We ran harmonic transition-state theory on rev-vdW-DF2 on SiH₂Cl₂* → SiHCl₂* + H* on Si-terminated RhSi(011) (MnP type, b < a < c) with 10.1 F nm⁻² preadsorbed (periodic surface cell of 1.58 square nanometres) (remark: this method missed its lab check on clean surfaces' barriers; the surface itself rearranges; the layer rearranges into a lower form than its reference; the layer has a lower arrangement that the search missed; counts from the reactant's rearranged layer; may include a further rebuilding of the surface) and found that its log10(k1/s⁻¹), forward step, T = 200 °C is 10.6, its log10(k1/s⁻¹), forward step, T = 300 °C is 10.8 and its log10(k1/s⁻¹), forward step, T = 400 °C is 10.9.
We ran harmonic transition-state theory on r2SCAN+rVV10//rev-vdW-DF2 on the reaction Rh(acac)(cod)* + H* → Rh(cod)* + Hacac* on Rh(100) (Hacac: acetylacetone (enol), acac: acetylacetonate, cod: 1,5-cyclooctadiene) (remark: the same calculation in rev-vdW-DF2 missed its lab check on barriers; the saddle is only one stage's, and another may be higher; DFT didn't follow the whole path) and found that its log10 of the forward reaction rate per site in s⁻¹ at unit coverages and 200 °C is 2.7, its log10 of the forward reaction rate per site in s⁻¹ at unit coverages and 300 °C is 4.6, its log10 of the forward reaction rate per site in s⁻¹ at unit coverages and 400 °C is 5.9 and its log10 kb (s⁻¹ per site, unit coverages) at 300 °C is 4.4.
We ran harmonic transition-state theory on RPBE//rev-vdW-DF2 on the reaction Ni(CH₂CHCH₂)₂* → Ni(CH₂CHCH₂)* + CH₂CHCH₂* on Ni/Si-terminated NiSi(111) precovered with 2.6 H per nm² (periodic surface cell of 1.16 square nanometres) (remark: the layer rearranges into a higher form than its reference, and a lower one may exist; may be too fast, as any rise to the separated fragments isn't counted) and found that its log10(k1/s⁻¹), forward step, T = 200 °C is 6.8, its log10(k1/s⁻¹), forward step, T = 300 °C is 7.8, its log10(k1/s⁻¹), forward step, T = 400 °C is 8.5 and its log10 of the reactive sticking coefficient at 300 °C, neglecting site blocking by the layer is -5.3.
When the reaction SiH2I2* → SiHI2* + H* on Si-terminated PtSi(011) (axes b < a < c) precovered with 3.8 CH2CHCH2 per nm² (1.58 nm² cell) is calculated with harmonic transition-state theory on optB88-vdW//rev-vdW-DF2 (remark: the same calculation in rev-vdW-DF2 missed its lab check on clean surfaces' barriers; the barrier may be too high, as the path starts above the reactants' lowest state; the layer rearranges into a higher form than its reference, and a lower one may exist), the log10(k1/s⁻¹), forward step, T = 200 °C is 3.1, the log10(k1/s⁻¹), forward step, T = 300 °C is 4.8, the log10(k1/s⁻¹), forward step, T = 400 °C is 5.9, the log10 kb (s⁻¹ per site, unit coverages) at 300 °C is -1.8 and the log10 of the reactive sticking coefficient at 300 °C, neglecting site blocking by the layer is -6.3.
When H abstraction from NH₃* forming NH₂* and H* on Ir(211) functionalized with 1.6 acac per nm² (1.82 nm² cell, acac: acetylacetonate) is calculated with harmonic transition-state theory on RPBE//rev-vdW-DF2 (remark: the layer rearranges into a lower form than its reference; the layer has a lower arrangement that the search missed; counts from the reactant's rearranged layer; the search may have missed a lower arrangement of the layer), the log10(k1/s⁻¹), forward step, T = 200 °C is 2.5, the log10(k1/s⁻¹), forward step, T = 300 °C is 4.4 and the log10(k1/s⁻¹), forward step, T = 400 °C is 5.7.
We ran harmonic transition-state theory on rev-vdW-DF2 on the loss of one H atom from adsorbed CH₃OH to the Mo(110) surface, leaving CH₃O* and H*, at a N(CH₃)₂ precoverage of 4.5 per nm² (periodic surface cell of 1.12 square nanometres) (remark: this method missed its lab check on clean surfaces' barriers; the layer rearranges into a higher form than its reference, and a lower one may exist) and found that its log10(k1/s⁻¹), forward step, T = 200 °C is 10.8, its log10(k1/s⁻¹), forward step, T = 300 °C is 10.9, its log10(k1/s⁻¹), forward step, T = 400 °C is 11.1 and its log10 kb (s⁻¹ per site, unit coverages) at 300 °C is -2.8.
When the loss of one H atom from adsorbed SiH₄ to the Ru(0001) surface, leaving SiH₃* and H*, at a chlorine precoverage of 6.9 atoms per nm² (periodic surface cell of 1.02 square nanometres) is calculated with harmonic transition-state theory on optB88-vdW//rev-vdW-DF2 (remark: the same calculation in rev-vdW-DF2 missed its lab check on clean surfaces' barriers; it may split as it lands), the log10(k1/s⁻¹), forward step, T = 200 °C is 10.8, the log10(k1/s⁻¹), forward step, T = 300 °C is 11.2 and the log10(k1/s⁻¹), forward step, T = 400 °C is 11.4.
When the reaction Ni(tmeda)Cl2* → NiCl2* + tmeda* on Al-terminated NiAl(100) (tmeda: tetramethylethylenediamine) is calculated with harmonic transition-state theory on r2SCAN+rVV10//rev-vdW-DF2 (remark: the same calculation in rev-vdW-DF2 missed its lab check on barriers; may be bound too weakly, as this method favours another spin; the barrier may be far too high, as the path may not begin at the reactant's lowest pose; it probably has a faster way to split; only an estimate, as no saddle converged), the log10(k1/s⁻¹), forward step, T = 200 °C is 1.6, the log10(k1/s⁻¹), forward step, T = 300 °C is 3.9, the log10(k1/s⁻¹), forward step, T = 400 °C is 5.5, the log10 kb (s⁻¹ per site, unit coverages) at 300 °C is 4.6 and the log10 of the reaction probability per gas-surface collision at 300 °C is 0.0.
We ran harmonic transition-state theory on RPBE//rev-vdW-DF2 on the reaction Al(C2H5)3* → Al(C2H5)2* + C2H5* on Al-terminated γ-TiAl(110) precovered with 8.8 Cl per nm² (periodic surface cell of 1.37 square nanometres) (remark: the surface itself rearranges; the layer rearranges into a lower form than its reference; an adsorbed state may be short-lived; counts from the reactant's rearranged layer; the top may be too high, as its layer is in a higher form than the reactant's; the search may have missed a lower arrangement of the layer; may include a further rebuilding of the surface; the layer is metastable; may be too fast, as any rise to the separated fragments isn't counted; the reactant is unbound in this method, so this means little) and found that its log10(k1/s⁻¹), forward step, T = 200 °C is 5.4, its log10(k1/s⁻¹), forward step, T = 300 °C is 6.5 and its log10(k1/s⁻¹), forward step, T = 400 °C is 7.2.
We ran harmonic transition-state theory on RPBE//rev-vdW-DF2 on the reaction Zr(cyclo[C(CH2)CHCHCHCH])(CH3O)(MeCp)(CH3)* → Zr(CH3O)(MeCp)(CH3)* + cyclo[C(CH2)CHCHCHCH]* on Al-terminated D023-ZrAl3(110) (remark: the saddle is mainly another motion than the bond's breaking) and found that its log10(k1/s⁻¹), forward step, T = 200 °C is -4.4, its log10(k1/s⁻¹), forward step, T = 300 °C is -1.4, its log10(k1/s⁻¹), forward step, T = 400 °C is 0.7 and its log10 kb (s⁻¹ per site, unit coverages) at 300 °C is -5.6.
We ran harmonic transition-state theory on rev-vdW-DF2 on the reaction CoCp(CO)2* → CoCp(CO)* + CO* on Si-terminated CoSi2(111) precovered with 5.4 CH3 per nm² (periodic surface cell of 1.49 square nanometres) (remark: this method missed its lab check on clean surfaces' barriers; the surface itself rearranges; may be too fast, as any rise to the separated fragments isn't counted) and found that its log10(k1/s⁻¹), forward step, T = 200 °C is 10.5, its log10(k1/s⁻¹), forward step, T = 300 °C is 11.0, its log10(k1/s⁻¹), forward step, T = 400 °C is 11.3 and its log10 of the reactive sticking coefficient at 300 °C, neglecting site blocking by the layer is 0.0.
We ran harmonic transition-state theory on r2SCAN+rVV10//rev-vdW-DF2 on the reaction Ru(Me-amd)2(CO)2* → Ru(Me-amd)(CO)2* + Me-amd* on Al-terminated RuAl(100) precovered with 14.9 Al per nm² (1.61 nm² cell, Me-amd: N,N'-dimethylacetamidinate) (remark: the same calculation in rev-vdW-DF2 missed its lab check on clean surfaces' barriers; the surface itself rearranges; the layer is metastable; DFT didn't follow the whole path; may be too fast, as any rise to the separated fragments isn't counted) and found that its log10(k1/s⁻¹), forward step, T = 200 °C is 6.6, its log10(k1/s⁻¹), forward step, T = 300 °C is 7.5, its log10(k1/s⁻¹), forward step, T = 400 °C is 8.1 and its log10 of the reaction probability per gas-surface collision at 300 °C is 0.0.
When the reaction TaH(Cp)* → TaH* + (Cp)* on N-terminated ε-TaN(10-11) is calculated with harmonic transition-state theory on r2SCAN+rVV10//rev-vdW-DF2 (remark: the same calculation in rev-vdW-DF2 missed its lab check on barriers; a much lower path may exist; only an estimate, as no saddle converged), the log10(k1/s⁻¹), forward step, T = 200 °C is -11.4, the log10(k1/s⁻¹), forward step, T = 300 °C is -7.1, the log10(k1/s⁻¹), forward step, T = 400 °C is -4.1 and the log10 kb (s⁻¹ per site, unit coverages) at 300 °C is 2.6.
We ran harmonic transition-state theory on rev-vdW-DF2 on the reaction HfH(cyclo[CCHCHCHCH])Cp(NH)Cl* → HfH(cyclo[CCHCHCHCH])CpCl* + NH* on Hf/N-terminated HfN(100) (remark: this method missed its lab check on barriers; the barrier may be too low, as DFT didn't follow the whole path) and found that its log10(k1/s⁻¹), forward step, T = 200 °C is -9.0, its log10(k1/s⁻¹), forward step, T = 300 °C is -5.2, its log10(k1/s⁻¹), forward step, T = 400 °C is -2.5 and its log10 kb (s⁻¹ per site, unit coverages) at 300 °C is 6.4.